With r2SCAN+D3(BJ), we obtain for the (11-20) Ta3VN4 surface (No. 187) (film thickness 5.8 Å) a net spin moment of 0.1 μB per atom.
With r²SCAN, we obtain for the (10-10) GdCd3 surface (No. 194) (film thickness 11.4 Å) a net spin moment of 1.9 μB per atom.
With r²SCAN, we obtain for Fe5O8 (No. 12) a net spin moment of 1.4 μB per atom.
With LDA, we obtain for the (100) surface of Mn2Hg5 (P4/mbm) (9.7 Å film) a net spin moment of 1.1 μB per atom.
With GGA-PBEsol, we obtain for the (10-11) Fe2CoNi2 surface (No. 166) (film thickness 6.4 Å) a net spin moment of 1.7 μB per atom.
With r²SCAN, we obtain for the (311) L12 Fe3Ga surface (film thickness 6.5 Å) a net spin moment of 2.0 μB per atom.
Calculations on the (010) Ba2MnB2O6 surface (No. 12) (film thickness 8.0 Å) with HISS (remark: not the ground state) yield a net spin moment of 0.5 μB per atom.
With GGA-PBEsol, we obtain for the (101) Fe3Pt2 surface (No. 139) (film thickness 7.9 Å) a net spin moment of 1.9 μB per atom.
Calculations on KGdS2 (No. 166) with PBEsol+SOC yield a net spin moment of 1.7 μB per atom.
With PBEsol+U, we obtain for the (001) UPO4Cl surface (No. 63) (film thickness 3.5 Å) a net spin moment of 0.3 μB per atom.
With GGA-PBEsol, we obtain for a (100)-cut slab of CrRh3 (approximately 8 Å thick) a net spin moment of 0.4 μB per atom.
Calculations on the (11-20) surface of RuAgCu2 (P3m1) (5.3 Å film) with BEEF-vdW yield a net spin moment of 0.0 μB per atom.